First-principles data

ZnIn2SnO6 in R3, rhombohedral; AFQMC on cohesion (with the RPA's size correction); E_coh (AFQMC) 4.47 eV/atom; correlation fraction of the cohesive energy (E_coh^corr/E_coh) 45 %
Bi2O3 in P-3m1, trigonal; AFQMC on cohesion (with the RPA's size correction); E_coh (AFQMC) 3.88 eV/atom; correlation fraction of the cohesive energy (E_coh^corr/E_coh) 75 % [measured: Bi2O3 (P21/c): cohesive energy 1735.6 kJ/mol, or 3.5977 eV per atom (298 K, standard enthalpy of atomisation)]
LiCaP in P-6m2, hexagonal; AFQMC on cohesion (with the RPA's size correction); E_coh (AFQMC) 3.30 eV/atom; correlation fraction of the cohesive energy (E_coh^corr/E_coh) 39 %
Ba3Y2O5F2 in I4/mmm, tetragonal; AFQMC on cohesion (with the RPA's size correction); E_coh (AFQMC) 6.06 eV/atom; correlation fraction of the cohesive energy (E_coh^corr/E_coh) 30 %
Cs2LiSbCl6 in Fm-3m; AFQMC on cohesion (with the RPA's size correction); E_coh (AFQMC) 3.22 eV/atom; correlation fraction of the cohesive energy (E_coh^corr/E_coh) 36 %
stannite Cu2ZnGeS4 in I-42m; AFQMC on cohesion (with the RPA's size correction); E_coh (AFQMC) 3.69 eV/atom; correlation fraction of the cohesive energy (E_coh^corr/E_coh) 48 %
LiMgAs in P4/nmm, tetragonal; AFQMC on cohesion (with the RPA's size correction); E_coh (AFQMC) 2.80 eV/atom; correlation fraction of the cohesive energy (E_coh^corr/E_coh) 42 %
Ca3SiBr2 in Immm, orthorhombic; AFQMC on cohesion (with the RPA's size correction); E_coh (AFQMC) 3.56 eV/atom; correlation fraction of the cohesive energy (E_coh^corr/E_coh) 32 %
rock-salt SrO in Fm-3m; AFQMC on cohesion (with the RPA's size correction); E_coh (AFQMC) 5.222 eV/atom; correlation fraction of the cohesive energy (E_coh^corr/E_coh) 36 % [measured: cohesive energy 247 kcal/mol (298 K)]
LiSi2N3 in Cmc21; AFQMC on cohesion (with the RPA's size correction); E_coh (AFQMC) 5.62 eV/atom; correlation fraction of the cohesive energy (E_coh^corr/E_coh) 36.4 %
KAg2Cl3 in Immm; AFQMC on cohesion (with the RPA's size correction); E_coh (AFQMC) 2.95 eV/atom; correlation fraction of the cohesive energy (E_coh^corr/E_coh) 34 %
ZrSi2O6 in C2/c; AFQMC on cohesion (with the RPA's size correction); E_coh (AFQMC) 6.823 eV/atom; correlation fraction of the cohesive energy (E_coh^corr/E_coh) 30 %
Ag2MgGeS4 in P-42m, tetragonal; AFQMC on cohesion (with the RPA's size correction); E_coh (AFQMC) 3.568 eV/atom; correlation fraction of the cohesive energy (E_coh^corr/E_coh) 43 %
CdInSbTe in R3m; AFQMC on cohesion (with the RPA's size correction); E_coh (AFQMC) 2.579 eV/atom; correlation fraction of the cohesive energy (E_coh^corr/E_coh) 51 %
BaSr2O3 in P-3m1, trigonal; AFQMC on cohesion (with the RPA's size correction); E_coh (AFQMC) 5.14 eV/atom; correlation fraction of the cohesive energy (E_coh^corr/E_coh) 37.5 %
LiGe2N3 in Cmc21; AFQMC on cohesion (with the RPA's size correction); E_coh (AFQMC) 4.515 eV/atom; correlation fraction of the cohesive energy (E_coh^corr/E_coh) 48 %
LiBeSb in P63mc, hexagonal; AFQMC on cohesion (with the RPA's size correction); E_coh (AFQMC) 3.04 eV/atom; correlation fraction of the cohesive energy (E_coh^corr/E_coh) 44 %
scheelite CaWO4; AFQMC on cohesion (with the RPA's size correction); E_coh (AFQMC) 6.42 eV/atom; correlation fraction of the cohesive energy (E_coh^corr/E_coh) 43 %
cristobalite-type BPO4 in I-4; AFQMC on cohesion (with the RPA's size correction); E_coh (AFQMC) 5.92 eV/atom; correlation fraction of the cohesive energy (E_coh^corr/E_coh) 33 %
thortveitite-type In2Si2O7; AFQMC on cohesion (with the RPA's size correction); E_coh (AFQMC) 5.63 eV/atom; correlation fraction of the cohesive energy (E_coh^corr/E_coh) 34 %
AlSiO3 in P-31m, trigonal; AFQMC on cohesion (with the RPA's size correction); E_coh (AFQMC) 6.31 eV/atom; correlation fraction of the cohesive energy (E_coh^corr/E_coh) 30.2 %
MgGa2GeN4 in I-42m, tetragonal; AFQMC on cohesion (with the RPA's size correction); E_coh (AFQMC) 4.55 eV/atom; correlation fraction of the cohesive energy (E_coh^corr/E_coh) 45.6 %
Ca3MgO4 in Cmmm, orthorhombic; AFQMC on cohesion (with the RPA's size correction); E_coh (AFQMC) 5.36 eV/atom; correlation fraction of the cohesive energy (E_coh^corr/E_coh) 33 %
kyawthuite (BiSbO4); AFQMC on cohesion (with the RPA's size correction); E_coh (AFQMC) 4.23 eV/atom; correlation fraction of the cohesive energy (E_coh^corr/E_coh) 58.9 %